Computed values

monoclinic ZrO₂ in P2₁/c, #14, complex formed by Zr-site Si and O-site C, charge +1, spin 1/2, on the O site with 4 Zr at a mean 2.21 Å, about C1 symmetry, nucleus: Zr with 7 O at 2.02 to 2.41 Å, 3.39 Å from the atom with the most spin; PBEsol on HSE06 geometries (remark: this charge is never the stable one); C_Q(⁹¹Zr): -38.0 MHz; ∫(ρ↑ − ρ↓) dV over the atom's Voronoi cell: 0.009 electrons
HfZrO₄ in Pc, #7, complex formed by Hf-site W and Hf-site La, polar orthorhombic phase, Hf and Zr in alternate (001) planes, charge -2, spin 3/2, about C1 symmetry, nucleus: Zr with 7 O at 2.08 to 2.22 Å, 3.43 Å from the atom with the most spin; HSE06 hybrid DFT (remark: not checked against measurements; the sign means little, as η is near 1); C_Q(⁹¹Zr): -18.8 MHz; EFG asymmetry parameter η: 0.90